Within r2SCAN+rVV10, CdSb2H4F16 [P-1, triclinic] is found to have an average QTAIM atomic volume of Cd of 14.3 Å3, an average QTAIM atomic volume of Sb of 8.2 Å3, an average QTAIM atomic volume of H of 0.9 Å3 and an average QTAIM atomic volume of F of 15.1 Å3.
Within r2SCAN+rVV10, UBiBa2S6 [C2/m, monoclinic] is found to have a barium electric field gradient (Vzz) of -6.28 ×10²¹ V/m², an electric field gradient asymmetry η at the barium nucleus of 0.65, a magnitude of e²qQ/h at the Ba site of 35.8 MHz, a highest Ba NQR frequency of 19.1 MHz, a bismuth electric field gradient (Vzz) of -2.25 ×10²¹ V/m² and an electric field gradient asymmetry η at the bismuth nucleus of 0.59.
Within r2SCAN+rVV10, C9H14O3 [P-1, triclinic] is found to have a conduction-band effective mass of 5.20 m0.
Within DFT (r2SCAN), Ti11Co4Ga9 [Cmmm] is found to have an average QTAIM atomic volume of Ti of 11.1 Å3, an average QTAIM atomic volume of Co of 15.8 Å3 and an average QTAIM atomic volume of Ga of 18.6 Å3.
Co2CaSi4O12 [C2, monoclinic] was studied in r2SCAN+U, where its asymptotic Curie temperature equals -79 K.
Within DFT (r2SCAN), LaCF [C2/m, monoclinic] is found to have an ε1 at 633 nm of 1.8 and an ε2 at 633 nm of 2.5.
Zn9AgRh2 [P4/mmm, tetragonal] was studied in DFT (r2SCAN), where its volume per atom equals 13.9 Å³/atom.
Within r2SCAN+rVV10, Bi2BaF12 [P-1, triclinic] is found to have a stiffness matrix element C24 of 1.6 GPa, a stiffness matrix element C25 of -1.5 GPa, a stiffness matrix element C26 of -3.7 GPa, a stiffness matrix element C34 of -0.5 GPa, a stiffness matrix element C35 of -4.9 GPa and a stiffness matrix element C36 of 2.9 GPa.
Within DFT (r2SCAN), MoNb14Ta [P4/mmm, tetragonal] (remark: metallic, and in good metals electrons carry most of the heat) is found to have a Pugh ratio (K/G) of 8.48, a P-wave velocity VP of 4.78 km/s, a shear wave velocity of 1.53 km/s, an average sound speed v_avg of 1.74 km/s, a θD of 198 K and a κph,min of 0.64 W m⁻¹ K⁻¹.
Within DFT (r2SCAN), MnTi3N [Cmcm, orthorhombic] is found to have a stiffness matrix element C44 of 90.8 GPa, a stiffness matrix element C55 of 87.6 GPa and a stiffness matrix element C66 of 37.1 GPa.
Within DFT (r2SCAN), PbTeO3 (lead tellurite) [P41, tetragonal] is found to have an average Bader charge of Pb of 1.45 e, an average Bader charge of Te of 2.29 e and an average Bader charge of O of -1.24 e.
rhombohedral silver bismuth selenide was studied in r2SCAN shifted to the HSE06 gap with spin–orbit coupling, where its index of refraction at 589 nm for light polarized perpendicular to the c-axis equals 5.86 and its n (E ∥ c, λ = 589 nm) equals 6.26.